DFT results

| compound | case | method | remark | log10 of the unblocked reaction probability per gas-surface encounter at 300 °C (no blocking by the layer) |
|---|---|---|---|---|
| N₂O* → N₂* + O* on Mo(110) precovered with 4.5 N(CH₃)₂/nm² | 1.12 nm² cell | harmonic transition-state theory on RPBE//rev-vdW-DF2 | the barrier may be far too high, as the path may not begin at the reactant's lowest pose; the barrier may be far too high, as the top wasn't joined to the reactant; any barrier to entering the layer is left out; no saddle, as the path falls straight to the products | -0.5 |